First-principles data

According to harmonic transition-state theory on optB88-vdW//rev-vdW-DF2, the reaction MoO2(acac)2* → MoO(acac)2* + O* on Mo(110) precovered with 1.1 acac per nm² (1.75 nm² cell, acac: acetylacetonate) (remark: the same calculation in rev-vdW-DF2 missed its lab check on clean surfaces' barriers; the program warned about an electronic state; the saddle has no imaginary mode on a rigid slab; the search may have missed a lower arrangement of the layer; may be too fast, as any rise to the separated fragments isn't counted) has a log10 of the forward rate constant in s⁻¹ (200 °C) of 8.7, a log10 of the forward rate constant in s⁻¹ (300 °C) of 9.4 and a log10 of the forward rate constant in s⁻¹ (400 °C) of 9.9.
According to harmonic transition-state theory on optB88-vdW//rev-vdW-DF2, the reaction Ru(cymene)(tmm)* + O* → Ru(cymene)* + CH2C(CH2)CH2O* on Ru(0001) precovered with 5.0 O per nm² (1.59 nm² cell, cymene: p-cymene, tmm: trimethylenemethane) (remark: the same calculation in rev-vdW-DF2 missed its lab check on clean surfaces' barriers; a lower minimum lies just before the saddle; DFT didn't follow the whole path; may be too fast, as any rise to the separated fragments isn't counted) has a log10 of the forward rate constant in s⁻¹ (200 °C, per site at unit coverages) of 12.8, a log10 of the forward rate constant in s⁻¹ (300 °C, per site at unit coverages) of 12.8 and a log10 of the forward rate constant in s⁻¹ (400 °C, per site at unit coverages) of 12.9.
According to harmonic transition-state theory on rev-vdW-DF2, the reaction Ni(iPr-dad)2* → Ni(CH3CH(CH3)NCHCHNC(CH3)CH3)(iPr-dad)* + H* on Al/Ni-terminated NiAl(110) precovered with 0.6 iPr-dad per nm² (1.64 nm² cell, iPr-dad: 1,4-diisopropyl-1,4-diazabutadiene) (remark: this method missed its lab check on clean surfaces' barriers; may be too fast, as any rise to the separated fragments isn't counted) has a log10 of the forward rate constant in s⁻¹ (200 °C) of 5.1, a log10 of the forward rate constant in s⁻¹ (300 °C) of 6.3 and a log10 of the forward rate constant in s⁻¹ (400 °C) of 7.1.
According to harmonic transition-state theory on r2SCAN+rVV10//rev-vdW-DF2, the reaction Ti(CH3)2Cp2* → Ti(CH2)(CH3)Cp2* + H* on Si/Ti-terminated C54-TiSi2(131) (axes a < b < c) (remark: the same calculation in rev-vdW-DF2 missed its lab check on barriers; the barrier may be too low, as DFT didn't follow the whole path) has a log10 of the forward rate constant in s⁻¹ (200 °C) of 4.9, a log10 of the forward rate constant in s⁻¹ (300 °C) of 6.2, a log10 of the forward rate constant in s⁻¹ (400 °C) of 7.1 and a log10 of the reaction probability per collision from the gas (300 °C) of 0.0.
According to harmonic transition-state theory on RPBE//rev-vdW-DF2, the dissociation of adsorbed MoO2Br2 into adsorbed MoO2Br and Br on I-covered, Si-terminated tetragonal MoSi2(112) (5.6 I nm⁻²) (1.24 nm² of surface per periodic cell) (remark: the surface itself rearranges; the layer rearranges into a higher form than its reference, and a lower one may exist; the search may have missed a lower arrangement of the layer; may be too fast, as any rise to the separated fragments isn't counted; the reactant is unbound in this method, so this means little) has a log10 of the forward rate constant in s⁻¹ (200 °C) of 0.4, a log10 of the forward rate constant in s⁻¹ (300 °C) of 2.6 and a log10 of the forward rate constant in s⁻¹ (400 °C) of 4.1.
According to harmonic transition-state theory on r2SCAN+rVV10//rev-vdW-DF2, the reaction SiBr3* → SiBr2* + Br* on Si-terminated HfSi(210) (axes b < c < a) (remark: the same calculation in rev-vdW-DF2 missed its lab check on barriers) has a log10 of the forward rate constant in s⁻¹ (200 °C) of 11.7, a log10 of the forward rate constant in s⁻¹ (300 °C) of 11.9, a log10 of the forward rate constant in s⁻¹ (400 °C) of 12.0 and a log10 of the backward rate constant in s⁻¹ (300 °C, per site at unit coverages) of 8.1.
At the harmonic transition-state theory on RPBE//rev-vdW-DF2 level, C2H2* dissociation to CHC* + H* on the CoSi2(110) surface exposing both Co and Si shows a log10 of the forward rate constant in s⁻¹ (200 °C) of -5.0, a log10 of the forward rate constant in s⁻¹ (300 °C) of -1.8, a log10 of the forward rate constant in s⁻¹ (400 °C) of 0.5, a log10 of the backward rate constant in s⁻¹ (300 °C, per site at unit coverages) of 6.1 and a log10 of the reaction probability per collision from the gas (300 °C) of -2.1.
According to harmonic transition-state theory on optB88-vdW//rev-vdW-DF2, the reaction IrCp(CO)2* → IrCp(CO)* + CO* on Ir(211) precovered with 7.7 CO per nm² (1.82 nm² of surface per periodic cell) (remark: the same calculation in rev-vdW-DF2 missed its lab check on clean surfaces' barriers; an adsorbate's ring lies on the surface, and has nearly left its metal; an adsorbed state may be short-lived; may be too fast, as any rise to the separated fragments isn't counted) has a log10 of the forward rate constant in s⁻¹ (200 °C) of 12.1, a log10 of the forward rate constant in s⁻¹ (300 °C) of 12.2 and a log10 of the forward rate constant in s⁻¹ (400 °C) of 12.3.
At the harmonic transition-state theory on rev-vdW-DF2 level, the dissociation of adsorbed CH4 to adsorbed CH3 and H on Sc/Si-terminated ScSi(010) (unit cell with c < a < b) (remark: this method missed its lab check on barriers) shows a log10 of the forward rate constant in s⁻¹ (200 °C) of 1.4, a log10 of the forward rate constant in s⁻¹ (300 °C) of 3.3, a log10 of the forward rate constant in s⁻¹ (400 °C) of 4.6, a log10 of the backward rate constant in s⁻¹ (300 °C, per site at unit coverages) of 3.4 and a log10 of the reaction probability per collision from the gas (300 °C) of -8.2.
According to harmonic transition-state theory on optB88-vdW//rev-vdW-DF2, the reaction iPr-amd* → CH3CH(CH2)NC(CH3)NCH(CH3)CH3* + H* on Ni/Si-terminated NiSi(010) (axes b < a < c) (iPr-amd: N,N'-diisopropylacetamidinate) (remark: the same calculation in rev-vdW-DF2 missed its lab check on barriers) has a log10 of the forward rate constant in s⁻¹ (200 °C) of 2.1, a log10 of the forward rate constant in s⁻¹ (300 °C) of 3.8, a log10 of the forward rate constant in s⁻¹ (400 °C) of 5.1 and a log10 of the backward rate constant in s⁻¹ (300 °C, per site at unit coverages) of -0.3.
According to harmonic transition-state theory on optB88-vdW//rev-vdW-DF2, the reaction Hf(NH3)Cp2Cl* → Hf(NH3)Cp2* + Cl* on Hf/N-terminated HfN(100) (remark: the same calculation in rev-vdW-DF2 missed its lab check on barriers) has a log10 of the forward rate constant in s⁻¹ (200 °C) of 8.5, a log10 of the forward rate constant in s⁻¹ (300 °C) of 9.3, a log10 of the forward rate constant in s⁻¹ (400 °C) of 9.9 and a log10 of the backward rate constant in s⁻¹ (300 °C, per site at unit coverages) of 0.3.
At the harmonic transition-state theory on r2SCAN+rVV10//rev-vdW-DF2 level, SiH3OCH3* dissociation to CH3O* and SiH3* on the Si termination of ZrSi2(021) (c < a < b setting) (remark: the same calculation in rev-vdW-DF2 missed its lab check on barriers) shows a log10 of the forward rate constant in s⁻¹ (200 °C) of 11.1, a log10 of the forward rate constant in s⁻¹ (300 °C) of 11.5, a log10 of the forward rate constant in s⁻¹ (400 °C) of 11.8, a log10 of the backward rate constant in s⁻¹ (300 °C, per site at unit coverages) of -0.7 and a log10 of the reaction probability per collision from the gas (300 °C) of 0.0.
According to harmonic transition-state theory on r2SCAN+rVV10//rev-vdW-DF2, the reaction acac* + H2O* → Hacac* + OH* on Cu(111) (Hacac: acetylacetone (enol), acac: acetylacetonate) (remark: the same calculation in rev-vdW-DF2 missed its lab check on barriers; a lower minimum lies just before the saddle) has a log10 of the forward rate constant in s⁻¹ (200 °C, per site at unit coverages) of 10.9, a log10 of the forward rate constant in s⁻¹ (300 °C, per site at unit coverages) of 10.9 and a log10 of the forward rate constant in s⁻¹ (400 °C, per site at unit coverages) of 10.9.
According to harmonic transition-state theory on rev-vdW-DF2, the reaction Rh(acac)(cod)* → Rh(cyclo[CH2CH2CHCHCH2CHCHCH])(acac)* + H* on Rh(111) precovered with 23.5 B per nm² (1.57 nm² cell, acac: acetylacetonate, cod: 1,5-cyclooctadiene) (remark: this method missed its lab check on clean surfaces' barriers; the surface itself rearranges; an adsorbed state may be short-lived; the layer has a lower arrangement that the search missed; the search may have missed a lower arrangement of the layer; may be too fast, as any rise to the separated fragments isn't counted) has a log10 of the forward rate constant in s⁻¹ (200 °C) of -4.4, a log10 of the forward rate constant in s⁻¹ (300 °C) of -1.4 and a log10 of the forward rate constant in s⁻¹ (400 °C) of 0.8.
At the harmonic transition-state theory on r2SCAN+rVV10//rev-vdW-DF2 level, CH3C(O)CHCHCHCH* + O* -> CH2C(O)CHCHCHCH* + OH* on Pt (111) (remark: the same calculation in rev-vdW-DF2 missed its lab check on barriers; the barrier may be too low, as DFT didn't follow the whole path) shows a log10 of the forward rate constant in s⁻¹ (200 °C, per site at unit coverages) of 1.2, a log10 of the forward rate constant in s⁻¹ (300 °C, per site at unit coverages) of 3.0, a log10 of the forward rate constant in s⁻¹ (400 °C, per site at unit coverages) of 4.2 and a log10 of the backward rate constant in s⁻¹ (300 °C, per site at unit coverages) of 3.2.
At the harmonic transition-state theory on rev-vdW-DF2 level, cleavage of bromine from surface-bound SiBr4, with SiBr3 and Br both staying adsorbed, on Mo5Si3(110) terminated by silicon (remark: this method missed its lab check on barriers) shows a log10 of the forward rate constant in s⁻¹ (200 °C) of 10.5, a log10 of the forward rate constant in s⁻¹ (300 °C) of 11.0, a log10 of the forward rate constant in s⁻¹ (400 °C) of 11.3, a log10 of the backward rate constant in s⁻¹ (300 °C, per site at unit coverages) of -6.3 and a log10 of the reaction probability per collision from the gas (300 °C) of -1.6.
At the harmonic transition-state theory on RPBE//rev-vdW-DF2 level, the reaction IrCl* → Ir* + Cl* on Al/Ir-terminated IrAl(110) precovered with 6.8 Al(CH3) per nm² (1.02 nm² of surface per periodic cell) (remark: only an estimate, as no saddle converged) shows a log10 of the forward rate constant in s⁻¹ (200 °C) of -8.2, a log10 of the forward rate constant in s⁻¹ (300 °C) of -4.4 and a log10 of the forward rate constant in s⁻¹ (400 °C) of -1.7.
At the harmonic transition-state theory on r2SCAN+rVV10//rev-vdW-DF2 level, the SiHCl2–Cl bond-breaking step SiHCl3* → SiHCl2* + Cl* on Si-terminated TaSi2(10-12) with 3.9 N(CH3)2 nm⁻² preadsorbed (1.53 nm² of surface per periodic cell) (remark: the same calculation in rev-vdW-DF2 missed its lab check on clean surfaces' barriers; the barrier may be too low, as DFT didn't follow the whole path) shows a log10 of the forward rate constant in s⁻¹ (200 °C) of -0.8, a log10 of the forward rate constant in s⁻¹ (300 °C) of 1.6, a log10 of the forward rate constant in s⁻¹ (400 °C) of 3.3 and a log10 of the reaction probability per collision from the gas (300 °C, if the layer doesn't block it) of -11.6.
According to harmonic transition-state theory on RPBE//rev-vdW-DF2, the reaction Al(N(CH3)2)* + H* → Al* + HN(CH3)2* on Al/Cu-terminated θ-CuAl2(101) (remark: the saddle is only one stage's, and another may be higher; DFT didn't follow the whole path) has a log10 of the forward rate constant in s⁻¹ (200 °C, per site at unit coverages) of 2.2, a log10 of the forward rate constant in s⁻¹ (300 °C, per site at unit coverages) of 4.3, a log10 of the forward rate constant in s⁻¹ (400 °C, per site at unit coverages) of 5.8 and a log10 of the backward rate constant in s⁻¹ (300 °C, per site at unit coverages) of 5.3.
According to harmonic transition-state theory on optB88-vdW//rev-vdW-DF2, the reaction Al(EtCp)(CH3)2* → Al(EtCp)(CH3)* + CH3* on Al-terminated RuAl(100) (remark: the same calculation in rev-vdW-DF2 missed its lab check on barriers; an adsorbate's ring lies on the surface, and has nearly left its metal) has a log10 of the forward rate constant in s⁻¹ (200 °C) of 3.3, a log10 of the forward rate constant in s⁻¹ (300 °C) of 5.1 and a log10 of the forward rate constant in s⁻¹ (400 °C) of 6.4.
According to harmonic transition-state theory on RPBE//rev-vdW-DF2, the reaction Al(CH3)2Cl* → Al(CH3)2* + Cl* on Al-terminated γ-TiAl(110) precovered with 17.5 Al per nm² (1.37 nm² of surface per periodic cell) (remark: an adsorbed state may be short-lived; may be too fast, as any rise to the separated fragments isn't counted) has a log10 of the forward rate constant in s⁻¹ (200 °C) of 10.6, a log10 of the forward rate constant in s⁻¹ (300 °C) of 11.1 and a log10 of the forward rate constant in s⁻¹ (400 °C) of 11.5.
According to harmonic transition-state theory on optB88-vdW//rev-vdW-DF2, the reaction SiHCl3* → SiCl3* + H* on Si-terminated MnP-type RhSi(011) (axes b < a < c) precovered with 3.8 CH2CHCH2 per nm² (1.58 nm² of surface per periodic cell) (remark: the same calculation in rev-vdW-DF2 missed its lab check on clean surfaces' barriers; the layer has a lower arrangement that the search missed; the layer rearranges into a higher form than its reference, and a lower one may exist; may be too fast, as any rise to the separated fragments isn't counted; further bonds break past the saddle) has a log10 of the forward rate constant in s⁻¹ (200 °C) of 8.2, a log10 of the forward rate constant in s⁻¹ (300 °C) of 8.8 and a log10 of the forward rate constant in s⁻¹ (400 °C) of 9.3.
According to harmonic transition-state theory on RPBE//rev-vdW-DF2, CH2NH* dissociating to CH2* + NH* on Al/Cu-terminated η2 CuAl(001) in the b < c < a axis convention has a log10 of the forward rate constant in s⁻¹ (200 °C) of -2.6, a log10 of the forward rate constant in s⁻¹ (300 °C) of 0.4, a log10 of the forward rate constant in s⁻¹ (400 °C) of 2.5, a log10 of the backward rate constant in s⁻¹ (300 °C, per site at unit coverages) of -0.7 and a log10 of the reaction probability per collision from the gas (300 °C) of -4.9.
At the harmonic transition-state theory on optB88-vdW//rev-vdW-DF2 level, the AlH2Cl–H bond-breaking step AlH3Cl* → AlH2Cl* + H* on Al-terminated D023-ZrAl3(110) (remark: the same calculation in rev-vdW-DF2 missed its lab check on barriers) shows a log10 of the forward rate constant in s⁻¹ (200 °C) of 13.0, a log10 of the forward rate constant in s⁻¹ (300 °C) of 13.1, a log10 of the forward rate constant in s⁻¹ (400 °C) of 13.1 and a log10 of the backward rate constant in s⁻¹ (300 °C, per site at unit coverages) of 9.9.
At the harmonic transition-state theory on RPBE//rev-vdW-DF2 level, the reaction SiH2Cl2* → SiH2Cl* + Cl* on Si-terminated NbSi2(10-12) precovered with 13.7 Si per nm² (1.53 nm² cell) (remark: the layer has a lower arrangement that the search missed; the reactant is unbound in this method, so this means little) shows a log10 of the forward rate constant in s⁻¹ (200 °C) of 3.1, a log10 of the forward rate constant in s⁻¹ (300 °C) of 4.6 and a log10 of the forward rate constant in s⁻¹ (400 °C) of 5.7.
According to harmonic transition-state theory on optB88-vdW//rev-vdW-DF2, the dissociation of adsorbed Al(CH3)2Cl into adsorbed Al(CH3)2 and Cl on Al/Sc-terminated Al3Sc(111) with 7.7 preadsorbed Br atoms per nm² (1.16 nm² of surface per periodic cell) (remark: the same calculation in rev-vdW-DF2 missed its lab check on clean surfaces' barriers; the saddle has no imaginary mode on a rigid slab; the saddle is mainly another motion than the bond's breaking; may be too fast, as any rise to the separated fragments isn't counted) has a log10 of the forward rate constant in s⁻¹ (200 °C) of -0.4, a log10 of the forward rate constant in s⁻¹ (300 °C) of 1.6 and a log10 of the forward rate constant in s⁻¹ (400 °C) of 2.9.
At the harmonic transition-state theory on optB88-vdW//rev-vdW-DF2 level, the reaction Pt(CH3)3(Cp)* → Pt(CH2)(CH3)2(Cp)* + H* on Si-terminated PtSi(011) (axes b < a < c) precovered with 15.8 Si per nm² (1.58 nm² cell) (remark: the same calculation in rev-vdW-DF2 missed its lab check on clean surfaces' barriers; the search may have missed a lower arrangement of the layer; may be too fast, as any rise to the separated fragments isn't counted) shows a log10 of the forward rate constant in s⁻¹ (200 °C) of -5.0, a log10 of the forward rate constant in s⁻¹ (300 °C) of -1.9, a log10 of the forward rate constant in s⁻¹ (400 °C) of 0.2 and a log10 of the reaction probability per collision from the gas (300 °C) of -13.5.
According to harmonic transition-state theory on RPBE//rev-vdW-DF2, the SiH2I2* → SiHI2* + H* step on Co/Si-terminated CoSi(100) carrying 2.6 preadsorbed acetylacetonate (acac) ligands per nm² (1.56 nm² cell, acac: acetylacetonate) (remark: it may split as it lands; the reactant is unbound in this method, so this means little) has a log10 of the forward rate constant in s⁻¹ (200 °C) of 11.8, a log10 of the forward rate constant in s⁻¹ (300 °C) of 12.0 and a log10 of the forward rate constant in s⁻¹ (400 °C) of 12.2.
At the harmonic transition-state theory on r2SCAN+rVV10//rev-vdW-DF2 level, the TaN(10-11) surface reaction Ta(NH)I3* → TaNI3* + H* (ε phase, N-terminated slab) (remark: the same calculation in rev-vdW-DF2 missed its lab check on barriers; a pose with a barely broken bond is lower; further bonds break past the saddle) shows a log10 of the forward rate constant in s⁻¹ (200 °C) of 2.0, a log10 of the forward rate constant in s⁻¹ (300 °C) of 3.9 and a log10 of the forward rate constant in s⁻¹ (400 °C) of 5.2.
At the harmonic transition-state theory on r2SCAN+rVV10//rev-vdW-DF2 level, the reaction Rh(acac)3* → Rh(acac)2* + acac* on Al/Rh-terminated RhAl(110) (acac: acetylacetonate) (remark: the same calculation in rev-vdW-DF2 missed its lab check on barriers; the barrier may be far too high, as the path may not begin at the reactant's lowest pose; DFT didn't follow the whole path) shows a log10 of the forward rate constant in s⁻¹ (200 °C) of 2.0, a log10 of the forward rate constant in s⁻¹ (300 °C) of 4.2 and a log10 of the forward rate constant in s⁻¹ (400 °C) of 5.8.
According to harmonic transition-state theory on rev-vdW-DF2, the reaction Ni(CH3CH(CH2)CH3)Cl* → NiCl* + CH3CH(CH2)CH3* on Al-terminated Ni2Al3(10-11) (remark: this method missed its lab check on barriers) has a log10 of the forward rate constant in s⁻¹ (200 °C) of 10.2, a log10 of the forward rate constant in s⁻¹ (300 °C) of 10.7, a log10 of the forward rate constant in s⁻¹ (400 °C) of 11.0 and a log10 of the backward rate constant in s⁻¹ (300 °C, per site at unit coverages) of 7.9.
At the harmonic transition-state theory on rev-vdW-DF2 level, the reaction Co(CO)2* → Co(CO)* + CO* on Al/Co-terminated CoAl(110) (remark: this method missed its lab check on barriers; a ligand is bound by another atom than usual) shows a log10 of the forward rate constant in s⁻¹ (200 °C) of 7.1, a log10 of the forward rate constant in s⁻¹ (300 °C) of 8.1 and a log10 of the forward rate constant in s⁻¹ (400 °C) of 8.9.